Computed values

Crystal  System  Method  Remark  Result
aqueous cleavage of the Si-P bond of SiH2(OH)-PH2 (a cluster model of phosphorus-doped silicon) by OH⁻  3 additional explicit H₂O, etchant at 1 mol L⁻¹, associative reaction path  ωB97M-V/SMD//B3LYP-D4  this method missed its lab check; the change with temperature is unreliable  Gibbs free energy barrier at 80 °C (largest rise from the reactants or any preceding minimum) 58.2 kJ/mol; log10 of the per-bond transition state theory rate in s⁻¹ at 80 °C in 1 M etchant 4.3
Al–O bond cleavage in AlF₂(H₂O)-OAl(OH)₂(H₂O) (a cluster model of Al₂O₃) by H₃PO₄ in aqueous solution  3 additional explicit waters, etchant concentration 1 mol/L, via initial coordination of the entering group to the metal  ωB97M-V/SMD//B3LYP-D4  this method missed its lab check; the change with temperature is unreliable; the metal has fewer neighbors than in many solids, so may react far more easily than its film; the metal may hold too few waters; ωB97M-V's barriers on metals are below measured ones; forms with a further bridge, which can be much lower, were left out  Gibbs free energy barrier at 80 °C (largest rise from the reactants or any preceding minimum) 35.8 kJ/mol; log10 of the per-bond transition state theory rate in s⁻¹ at 80 °C in 1 M etchant 7.6; Gibbs free energy barrier at 160 °C (largest rise from the reactants or any preceding minimum) 36.5 kJ/mol; log10 of the per-bond transition state theory rate in s⁻¹ at 160 °C in 1 M etchant 8.6
aqueous cleavage of the B-O bond of B(OH)2-OSi(OH)3 (a cluster model of borosilicate glass) by NH2OH (by its O)  3 additional explicit H₂O, etchant at 1 mol L⁻¹, associative reaction path  ωB97M-V/SMD//B3LYP-D4  this method missed its lab check; the change with temperature is unreliable  Gibbs free energy barrier at 80 °C (largest rise from the reactants or any preceding minimum) 61.0 kJ/mol; log10 of the per-bond transition state theory rate in s⁻¹ at 80 °C in 1 M etchant 3.8
Ga-Sb bond breaking by OH⁻(aq) in GaSb modeled as a GaCl₂(H₂O)-SbH₂ cluster  hydrolysis reaction, 3 additional explicit waters, etchant concentration 1 mol/L  ωB97M-V/SMD//B3LYP-D4  this method missed its lab check; the change with temperature is unreliable; the metal has fewer neighbors than in many solids, so may react far more easily than its film; the metal may hold too few waters; ωB97M-V's barriers on metals are below measured ones  Gibbs free energy barrier at 80 °C (largest rise from the reactants or any preceding minimum) 172.0 kJ/mol; log10 of the per-bond transition state theory rate in s⁻¹ at 80 °C in 1 M etchant -12.6
the aqueous oxidation of the Si-H bond of Si(SiH3)(OH)2-H (a cluster model of silicon) by HO2⁻  3 further explicit waters, etchant at 1 mol/L, multistep oxidation  ωB97M-V/SMD//B3LYP-D4  this method missed its lab check; the change with temperature is unreliable  Gibbs free energy barrier at 80 °C (largest rise from the reactants or any preceding minimum) 65.1 kJ/mol; log10 of the per-bond transition state theory rate in s⁻¹ at 80 °C in 1 M etchant 3.2
the aqueous cleavage of the Ge-S bond of GeH2(OH)-SGeH3 (a cluster model of GeS2) by water  3 further explicit waters, in pure water, associative path  ωB97M-V/SMD//B3LYP-D4  this method missed its lab check; the change with temperature is unreliable; rough, as its top isn't a saddle  Gibbs free energy barrier at 80 °C (largest rise from the reactants or any preceding minimum) 104.9 kJ/mol; log₁₀(k_TST/s⁻¹) per bond (pure H₂O, 80 °C) -2.6; Gibbs free energy barrier at 160 °C (largest rise from the reactants or any preceding minimum) 119.2 kJ/mol; log₁₀(k_TST/s⁻¹) per bond (pure H₂O, 160 °C) -1.4
rupture of the Si–O bond of the HSQ model compound SiH₃–OSiH₃ by the HF₂⁻ anion in aqueous media  3 additional explicit H₂O, etchant at 1 mol L⁻¹, associative reaction path  ωB97M-V/SMD//B3LYP-D4  this method missed its lab check; the change with temperature is unreliable  Gibbs free energy barrier at 80 °C (largest rise from the reactants or any preceding minimum) 69.8 kJ/mol; log10 of the per-bond transition state theory rate in s⁻¹ at 80 °C in 1 M etchant 2.5
HF-induced Ge-H cleavage in GeH(GeH₃)₂-H (Ge cluster model, aqueous)  microsolvated by 3 additional H2O, c(etchant) = 1 mol/L, direct path without an adduct  ωB97M-V/SMD//B3LYP-D4  this method missed its lab check; the change with temperature is unreliable; ωB97M-V's barriers for Ge and SiGe are far above those from measured etch rates  Gibbs free energy barrier at 80 °C (largest rise from the reactants or any preceding minimum) 154.9 kJ/mol; log10 of the per-bond transition state theory rate in s⁻¹ at 80 °C in 1 M etchant -10.0